Simulation summary

| Formula | Symmetry | System | Functional | Remark | Result |
|---|---|---|---|---|---|
| WCoAl5 | P4/mmm | - | HISS | - | N(E) within ~0.2 eV of EF 0.480 states/eV per atom; c11 92.88 GPa; c12 237.9 GPa; c13 120.2 GPa; c33 263.9 GPa; c44 87.21 GPa |
| TiTaSi | P4/nmm | - | r²SCAN | - | N(E) within ~0.2 eV of EF 0.548 states/eV per atom; intraband plasma frequency ωp (isotropic average) 4.235 eV; in-plane Drude plasma frequency 4.783 eV; free-carrier plasma energy in the c direction 2.838 eV; (ρλ)_avg over directions 14.24 10⁻¹⁶ Ω m²; ρ0λ within the basal plane 12.05 10⁻¹⁶ Ω m² |
| Hf2Pt3Al | R-3m | - | r2SCAN+D3(BJ) | - | N(E) within ~0.2 eV of EF 0.795 states/eV per atom |
| AuIn2 | I4/mcm | - | r²SCAN | - | N(E) within ~0.2 eV of EF 0.344 states/eV per atom |
| ZrNiCuSi2 | I-4m2 | under uniaxial strain of +2.4% in the [100] direction | PBEsol | - | N(E) within ~0.2 eV of EF 0.279 states/eV per atom; total energy per atom referenced to zero strain 4.701 meV/atom; applied uniaxial stress (σ > 0 for tension) 4.700 GPa |
| Ru5Al | P-62m | using the Cu5Al cell parameters | rev-vdW-DF2 | - | N(E) within ~0.2 eV of EF 1.061 states/eV per atom |
| SrMn2P2 | P-3m1 | - | LDA+U | - | N(E) within ~0.2 eV of EF 0.796 states/eV per atom; spin polarization around the Fermi energy -2.67 %; maximum local spin moment 1.518 μB |
| NiCu2 | I4/mmm | using the NiAu2 cell parameters | LDA (VWN) | doubtful: the average over energy may be far from the value at the Fermi level itself, and can even change the other way | N(E) within ~0.2 eV of EF 0.987 states/eV per atom; average vF 2.865 10⁵ m/s |
| TaCu2 | I4/mmm | - | LDA | - | N(E) within ~0.2 eV of EF 0.800 states/eV per atom; average vF 5.398 10⁵ m/s |
| BaAu3Ga | I4mm | - | TM | - | N(E) within ~0.2 eV of EF 0.481 states/eV per atom |
| Ni2CuSb | Fm-3m | - | SCAN | - | N(E) within ~0.2 eV of EF 0.467 states/eV per atom; average vF 6.762 10⁵ m/s |
| HfTi3Zn4 | I4/mmm | - | SCAN | - | N(E) within ~0.2 eV of EF 0.891 states/eV per atom |
| LaScPt2Zn | I-4m2 | - | HSEsol | - | N(E) within ~0.2 eV of EF 0.500 states/eV per atom |
| Ti3Sn | Pm-3n | - | HSE06 | doubtful: the average over energy may be far from the value at the Fermi level itself, and can even change the other way | N(E) within ~0.2 eV of EF 1.280 states/eV per atom |
| Sc3RuCu2 | P4/mmm | - | r²SCAN | - | N(E) within ~0.2 eV of EF 0.610 states/eV per atom; intraband plasma frequency ωp (isotropic average) 5.341 eV; in-plane Drude plasma frequency 5.092 eV; free-carrier plasma energy in the c direction 5.809 eV; (ρλ)_avg over directions 9.895 10⁻¹⁶ Ω m²; ρ0λ within the basal plane 10.49 10⁻¹⁶ Ω m² |
| HfTa | Fd-3m | on the lattice of HfW | HSE06 | - | N(E) within ~0.2 eV of EF 1.127 states/eV per atom; average vF 5.292 10⁵ m/s |